Computed values

1. amorphous InGaZnO_x (In/Ga/Zn molar ratio 1/4/1), Ga atom (neighbours O at 1.83, 1.86, 1.88 and 1.91 Å; nearest metal Ga at 2.99 Å; 3.99 Å from the defect) at an O vacancy (charge +2; the missing O was bonded to 1 In and 2 Ga; nearest metals Ga at 2.6 Å, In at 2.7 Å, Ga at 3.1 Å, Ga at 3.3 Å and Zn at 3.4 Å): r2SCAN meta-GGA (remark: such values missed their lab check; a learned potential made the glass; includes a lasting rearrangement of the glass) C_Q(⁷¹Ga) -8.9 MHz, electric-field-gradient (EFG) asymmetry η 0.88
2. bcc Mo(100) surface with randomly deposited H at a coverage of 8.2 atoms/nm² after annealing, averaged over 2 configurations, surface cell area 159 Å²: LAK + Boltzmann transport (remark: the same calculation in r2SCAN missed its lab check; the bare face reconstructs in this cell) degree of diffuse electron scattering, 1 - p (0 when purely specular) 0.894, (ρ − ρ_bulk)·d per surface of a thick film 12.03 μΩ cm nm
3. C at the coincidence interface of Rh(111) with Ti-terminated TiN(111), one solute atom per 1.00 nm², matched at 16:13 surface cells, rotated by 13.9°, TiN strained by -0.4% and -0.4%: RPBE (remark: the same calculation in r2SCAN missed its lab check; an idealized interface, with no sites tried inside the TiN; the conductor would break within itself first) Rice-Wang change in work of separation per solute atom, solute on the TiN fracture surface (negative if embrittling) -0.19 eV
4. amorphous indium gallium zinc oxide (In:Ga:Zn = 2:3:1 in atomic ratio) with interstitial fluorine, fluoride site in the -1 state, F bound to 3 In (2.08, 2.14, 2.63 Å), EF at the CB edge, vs. ½F₂: r2SCAN meta-GGA (remark: a learned potential made the glass; not checked against measurements; one site in one model) E_f (q = -1) -3.22 eV
5. AlN(0001), with NH2 on three in four of the top Al atoms and NH3 on the rest, reaction N-H* + RuCp2 → N-Ru(C5H5)* + CpH (RuCp2 = bis(cyclopentadienyl)ruthenium), 1.00 nm² cell, gas at 10 Pa: transition-state theory on HSE06-D3(BJ)//r2SCAN+rVV10 (remark: r2SCAN+rVV10 missed its lab check on sticking probabilities; the polar slab has an unscreened field) Arrhenius Ea of the reaction from the adsorbed state at 250 °C 3.66 eV, log10 of the first-order rate constant for reaction of the adsorbed species, in s⁻¹, at 250 °C -22.4, log10(k_rev/s⁻¹) at 250 °C 12.6, lg of the reactive collision probability at the surface at 250 °C -34.0
6. gaseous CoCl(AsH3), name: (arsine)chlorocobalt: ωB97M-V//ωB97X-D3(BJ) (remark: not checked against measurements; a ground state's spin is unsure; spin-contaminated) adiabatic electron affinity EA_ad 0.47 eV
7. fragmentation of an isolated CoH(CO) molecule into CoH⁻ and CO upon electron attachment: PBE0-D3(BJ)//ωB97X-D3(BJ) (remark: not checked against measurements; a ground state's spin is unsure) reaction threshold energy from thermochemistry at 0 K 0.93 eV
8. CHCC* → CH* + C2* on Al-terminated Al₃Ti(110): harmonic transition-state theory on RPBE//rev-vdW-DF2 log10 kf(200 °C) in s⁻¹ -5.1, log10 kf(300 °C) in s⁻¹ -1.9, log10 kf(400 °C) in s⁻¹ 0.3, log10 of the reverse rate coefficient in s⁻¹ per surface site at 300 °C, for unit coverages of the reacting species 5.2
9. Co-rich antiphase boundary on (1 1 1) with displacement vector 1/2[1 0 0] in fluorite CoSi2: r2SCAN meta-GGA radius of the largest empty sphere, measured to the nearest nucleus 2.30 Å
10. gas-phase dissociation AlH(OMe)2⁻ → AlH(OMe) + OCH3⁻: ωB97M-V//ωB97X-D3(BJ) (remark: not checked against measurements; the ion is at best metastable) ΔE of dissociation at 0 K 3.37 eV
11. Cu self-diffusion along the Σ7 (111) twist grain boundary in fcc Cu: r2SCAN meta-GGA (remark: this method missed its lab check) Em^vac along [32̄1̄] for Cu 0.66 eV, Em^vac along [145̄] for Cu 0.66 eV, migration energy of the Cu self-interstitial atom (SIA) in the [32̄1̄] direction 0.16 eV, migration energy of the Cu self-interstitial atom (SIA) in the [145̄] direction 0.16 eV
12. diamond-cubic Ge, complex formed by a Si substitutional and a N substitutional (Si(Ge)–N(Ge)), at the measured lattice, charge 0, Cs symmetry, local vibrational mode: the 3rd highest of 5, mainly a stretch of Ge-Si: r2SCAN meta-GGA fraction of the mode's kinetic energy localized on the defect's Si atom 0.77, fractional contribution to the mode kinetic energy from a Ge neighbour 2.42 Å away from the Si of the defect 0.14, fraction of the mode's kinetic energy localized on the defect's N atom 0.05, vibration angle of the defect's Si atom from a ⟨111⟩ direction 5 °
13. C₂H₅* on Ru(101̄5): r2SCAN+rVV10//rev-vdW-DF2 (remark: the same calculation in rev-vdW-DF2 missed its lab check) formation energy (reference species: CH₄(g), H₂(g)) 0.41 eV
14. gaseous WI6⁻, doublet, anion of: tungsten hexaiodide: ωB97X-D3(BJ) vibrational zero-point energy 0.099 eV, lowest harmonic frequency 14 1/cm, highest vibrational frequency in the harmonic approximation 194 1/cm
15. gas-phase dissociative ionization e⁻ + Mg(vinyl)2 → Mg(vinyl)⁺ + C2H3 + 2 e⁻: ωB97M-V//ωB97X-D3(BJ) (remark: not checked against measurements) reaction threshold energy from thermochemistry at 0 K 9.76 eV
16. baddeleyite-type HfO₂, Lu-for-Hf substitution (Lu(Hf)), net spin moment: 2 μB for charge +1, 1 μB for charge 0: HSE06 hybrid DFT (remark: the same atoms are lower as another defect; such energies were too low in their lab check) vertical photoluminescence energy for electron capture at charge +1 4.42 eV
17. β-Si3N4 (P63/m), Al on Si's site next to interstitial O, charge -1, atom: Al with 4 N at 1.84 to 1.95 Å and 1 O at 1.88 Å, part of the defect: PBEsol ΔSCF on r2SCAN geometries (remark: such values missed their lab check, which had only other elements) Al 2p XPS chemical shift vs. Al on the Si site (q = -1) 0.23 eV
18. interstitial Al in amorphous SiO₂, q = +2, ensemble mean over amorphous models, lowest-energy site in each: r2SCAN meta-GGA (remark: a learned potential made the glass; charge or spin leaves the guest in some cells) QB(Al) 2.42 e, total spin magnetic moment 1 μ_B
19. clean W(110), reaction HfCpCl3 → C5H4Cl3Hf* + H* (by C-H scission; HfCpCl3 = trichloro(cyclopentadienyl)hafnium) at a full inhibitor layer of acetic acid (bound by AcOH → C2H3O2* + ½ H2; 7.4 per nm²), 1.48 nm² surface unit cell: optB88-vdW//r2SCAN+rVV10 (remark: not checked against measurements; from a constrained structure, not a true saddle; the inhibitors move aside, over an unknown barrier) apparent barrier (transition state vs. separated reactants) 4.88 eV, activation energy from the adsorbed state 5.58 eV, transition-state destabilization by the inhibitor (positive if raised), inhibited minus uninhibited surface at their respective best sites 7.09 eV
20. gas-phase reaction CH3CH(CH3)NC(CH3)NC(CH3)CH3 → CH3C(CH3)NC(CH3)N + CH3CHCH3: a collision-limit estimate on PBE0-D3(BJ) with Lindemann falloff (remark: not checked against measurements) log10 of the upper limit to the rate constant in s⁻¹ at 300 °C in 100 Pa of N₂ -7.1
21. interstitial O₂ in a-InGaZnO with In:Ga:Zn = 10:1:1, void-adjacent site, q = 0 geometry: triplet O₂, d(O–In) = 2.64 Å, no metal bond on the second O, EF = E_CBM, referenced to gas-phase O₂: HSE06 hybrid DFT (remark: a learned potential made the glass; not checked against measurements, and a related check on crystals missed; without dispersion; one site in one model; includes a lasting rearrangement of the glass) E_f (q = -2) 0.39 eV
22. amorphous In-Ga-Zn oxide (In:Ga:Zn = 4:2:3), O atom (bonded to 1 Ga and 2 Zn; 2.37 Å from the defect) at interstitial H (charge +1; as a hydroxyl; nearest metals Zn at 2.5 Å, Zn at 2.7 Å, Zn at 2.8 Å, In at 2.9 Å and Ga at 3.6 Å): LAK on r2SCAN geometries (remark: such values missed their lab check; a learned potential made the glass) oxygen-17 quadrupolar coupling C_Q 4.35 MHz
23. Nb-doped InGaZnO₄ (R3m, 6.25% of Ga sites, 7.7×10²⁰ cm⁻³), Ga/Zn layer-ordered crystal, periodic neutral dopants on Cs sites, pristine r2SCAN cell, no SOC: LAK on r2SCAN geometries (remark: the same calculation in HSE06 missed its lab check; another form is close in energy, and other methods may prefer it) calculated Δ(EC − EV) on doping for the host-like band edges 0.067 eV
24. amorphous SiO2 with 4.1 OH per nm², reaction O-H* + Hf(OtBu)4 → O-Hf(OtBu)3* + tBuOH (Hf(OtBu)4 = tetrakis(tert-butoxo)hafnium) at a full inhibitor layer of acetic acid (bound by AcOH + OH* → C2H3O2* + H2O; 3.4 per nm²), less one molecule per cell,, 1.45 nm² cell, gas at 10 Pa: transition-state theory on rev-vdW-DF2//r2SCAN+rVV10 (remark: not checked against measurements; one patch of a glass that a learned potential made; the separated products may be too high; the slab has a lower form; with estimated vibrations) Arrhenius activation energy for product desorption into the gas phase at 250 °C 0.39 eV, lg(k_des/s⁻¹) for gaseous product desorption, T = 250 °C 11.7